DFT results

Task: estimate the r2SCAN+rVV10 result for the ligand transfer F* + NbCl5 → Cl* + NbFCl4, which hands Cl to a top Si atom (originally bonded to 3 O and 1 F) on amorphous SiO2 surface with an F coverage of 4.1 nm⁻² (in-plane supercell area: 1.45 nm2) (remark: not checked against measurements; one patch of a glass that a learned potential made; the surface is metastable, as it has a lower form).
Answer: E_ads before reaction (negative = bound) -0.70 eV, net reaction energy including product desorption, relative to the separated reactants 0.33 eV, energy of reaction from the isolated reactants to the adsorbed products, without desorption -0.14 eV and product desorption energy 0.47 eV